DFT results

| crystal | space group | case | theory | remark | result |
|---|---|---|---|---|---|
| AlMg3Sr4 | P4/mmm, tetragonal | neutral vacancy on the Mg sublattice (14-fold site), 32-atom supercell, referenced to the pure elements | hybrid DFT (HSE06) | doubtful: it includes the strain energy of another functional's geometry | formation energy 0.58 eV |
| Co5Ni5Y2 | Pmmm, orthorhombic | substitutional Pd on the Ni site (next to 4 Co and 4 Ni), 1 out of 10 | DFT-PBEsol | - | ΔE_sub -0.20 eV |
| Cd2InNaS4(100) slab | I-42m, tetragonal | 12.1-Å-thick slab | DFT (r2SCAN) | - | E_surf 0.61 J m⁻² |
| In2MgSc3 | - | film, in (10-10) orientation,, ~9 Å slab cut parallel to the {211} planes of the cubic parent structure | HSEsol | - | theoretical electronic band gap 0.00 eV |
| WMo4N5 | P-6m2 | O substituting for N (site 3 of 3), 1 in 20 | DFT-PBEsol | doubtful | ΔE_sub -0.16 eV |
| CuGe2Zr | P4/nmm, tetragonal | substitutional Pd on the Cu site, 1 out of 8 | SG4 | - | average DOS within approximately ±0.4 eV of the Fermi level 0.416 states/eV per atom |
| BrPoSc | Pmmn, orthorhombic | atomically thin sheet, layer number N = 1 | HSEsol | - | EA 4.17 eV |
| ordered Mg0.5Cd0.5S(010) slab | Cm, monoclinic | 10.2-Å-thick slab | hybrid DFT (HSE06) | - | theoretical Eg^dir 3.436 eV |
| I5In4Tl | Immm, orthorhombic | - | DFT-PBEsol | - | bulk modulus B 18 GPa |
| ScGaAl8N10 | C2/m | - | hybrid DFT (HSE06) | - | crystallographic density Dx 4.512 g/cm^3; mean nearest-neighbor separation 2.006 Å; unit cell dimension a 5.021 Å; cell parameter along the b axis 14.57 Å; lattice constant c 5.021 Å; β angle of the conventional unit cell 109.4 deg |
| CuGa5Te8 | C2 | neutral Ga vacancy (site 1 of 4), 42-atom cell, from the pure elements | optB88-vdW | doubtful: it includes the strain energy of another functional's geometry | formation energy 1.76 eV |
| FeMn5Ni4 | P4/m, tetragonal | neutral Mn on the Ni site, 30-atom supercell, referenced to the pure elements | hybrid DFT (HSE06) | doubtful: it includes the strain energy of another functional's geometry | formation energy 1.96 eV |
| BiO4Sc(001) slab | P2/c, monoclinic | 10.6-Å-thick slab | rVV10 | - | EA 6.29 eV |
| IrCo2Ni3Si6 | Pmm2 | neutral Ni vacancy (site 1 of 3), 48-atom cell, from the pure elements | DFT-PBEsol | - | formation energy 1.49 eV |
| As3Mg8N2Sb | Amm2, orthorhombic | - | PET-OMAD-S (machine-learned potential) | - | cell volume per atom 17.5 Å³ per atom |
| Na2MnSiO4 | Pc | Sr substituting for Na (site 1 of 2), 1 in 8 | DFT-PBEsol | - | ΔE_sub -0.15 eV |